Simulation summary

Calculations on the reaction O-H* + Cu(hfac)2 → O-Cu(hfac)* + Hhfac (Cu(hfac)2 = bis(hexafluoroacetylacetonato)copper) at a full inhibitor layer of (dimethylamino)trimethylsilane (bound by SiMe3(NMe2) + H* → SiC3H9* + C2H7N; 0.7 per nm²) on methylated amorphous SiO2 (a model of SiOCH), with 2.8 Si-CH3 and 1.4 OH per nm² (1.45 nm² cell, gas at 10 Pa) with transition-state theory on r2SCAN+rVV10 (remark: not checked against measurements; crowded by its periodic images; no saddle was found; one patch of a glass that a learned potential made; the products lie above the transition state; the slab may have a lower form; with estimated vibrations) yield a log10 of the net turnover frequency in s⁻¹ at 150 °C, neglecting competing reactions of -9.9, a log10 of the net turnover frequency in s⁻¹ at 250 °C, neglecting competing reactions of -7.5 and a log10 of the net turnover frequency in s⁻¹ at 350 °C, neglecting competing reactions of -5.8. With optB88-vdW//r2SCAN+rVV10, we obtain for the reaction Mo(PhEt)2 → C16H19Mo* + H* (by C-H scission, with the H going to the surface's N; Mo(PhEt)2 = bis(ethylbenzene)molybdenum) on bare cubic TaN(100), distorted (1.54 nm² cell) (remark: not checked against measurements; a structure isn't fully relaxed; its electronic state is in doubt; the ideal slab's distortion is peculiar to this cell) a ΔE, separated reactants → adsorbed products of -1.45 eV. Calculations on tetraisopropoxohafnium adsorbed on a full inhibitor layer of bis(dimethylamino)dimethylsilane (bound by SiMe2(NMe2)2 + H* → SiC4H12N* + C2H7N; 1.7 per nm²) on amorphous HfO2 with 6.7 OH per 100 Å² of surface (in-plane cell area 1.19 nm²) with r2SCAN+rVV10 (remark: crowded by its periodic images; one patch of a glass that a learned potential made) yield a shortest Hf–H distance between the molecule and an inhibitor (Hf in the molecule, H in the inhibitor) of 3.14 Å, a Hf height of the precursor above the pristine layer's top heavy atom of 1.0 Å and a total Bader charge of the adsorbed molecule of -0.01 e. Calculations on the reaction C4H7O* + H2 → butanal + H* at a full inhibitor layer of butanal (bound by butanal → C4H7O* + ½ H2; 5.6 per nm²) on clean TiN(100) surface (in-plane cell area 1.78 nm²) with RPBE//r2SCAN+rVV10 (remark: r2SCAN+rVV10 missed its lab check on layers' densities and losses) yield an Ea from the adsorbed state of 0.72 eV, an ETS relative to the separated reactants of 1.11 eV, a ΔE, separated reactants → adsorbed products of 0.89 eV, an overall reaction energy, separated reactants to separated products of -0.27 eV and a by-product desorption energy of -1.16 eV. Calculations on the reaction SiH2(NEt2)2 → C8H21N2Si* + H* (by C-H scission; SiH2(NEt2)2 = bis(diethylamino)silane) at a full inhibitor layer of butanethiol (bound by BuSH → C4H9S* + ½ H2; 5.7 per nm²), less one molecule per cell, on clean Ru(0001) surface (in-plane cell area 1.57 nm²) with r2SCAN+rVV10 (remark: not checked against measurements) yield a ΔE, separated reactants → adsorbed products of -0.02 eV. Calculations on MoCl5 adsorbed on a full inhibitor layer of pinacolborane (bound by HBpin → BC6H12O2* + ½ H2; 2.7 per nm²) on clean W(110) surface (in-plane cell area 1.48 nm²) with transition-state theory on r2SCAN+rVV10 (remark: not checked against measurements; each molecule is taken to wait as the bound ion; it binds more strongly between the inhibitors; the adsorbed precursor is ionized, so this holds only at about one per cell; with estimated vibrations) yield an activation energy for molecular desorption from the Arrhenius equation at 400 °C of 2.08 eV, a log10 of the frequency factor for molecular desorption in s⁻¹ at 400 °C of 16.8, a common logarithm of k_des in s⁻¹ for the molecularly adsorbed species leaving intact at 250 °C of -3.2, a common logarithm of k_des in s⁻¹ for the molecularly adsorbed species leaving intact at 400 °C of 1.3 and a common logarithm of k_des in s⁻¹ for the molecularly adsorbed species leaving intact at 550 °C of 4.1. With optB88-vdW//r2SCAN+rVV10, we obtain for the reaction HfCl4 → HfCl3* + Cl* at a full inhibitor layer of diethyl disulfide (bound by Et2S2 → 2 C2H5S*; 2.7 per nm²) on clean Cu(111) surface (in-plane cell area 1.48 nm²) (remark: not checked against measurements; the inhibitors move aside, over an unknown barrier) a ΔE, separated reactants → adsorbed products of -0.34 eV. With transition-state theory on ωB97M-V//r2SCAN+rVV10, we obtain for the reaction O-H* + MoO2Cl2 → O-MoO2Cl* + HCl at a full inhibitor layer of (dimethylamino)dimethyl(3,3,3-trifluoropropyl)silane (bound by SiMe2(C2H4CF3)(NMe2) + H* → SiC5H10F3* + C2H7N; 1.8 per nm²) on amorphous Al2O3 with 7.2 OH per 100 Å² of surface (cell footprint 1.11 nm², gas pressure set to 10 Pa) (remark: not checked against measurements; from a constrained structure, not a true saddle; one patch of a glass that a learned potential made; the slab has a lower form; with estimated vibrations) an Arrhenius activation energy of the reaction from the adsorbed state at 400 °C of 0.76 eV, a log10 of the first-order rate constant for reaction of the adsorbed species, in s⁻¹, at 400 °C of 4.8 and a log10 of the reactive uptake coefficient at 400 °C of -9.5.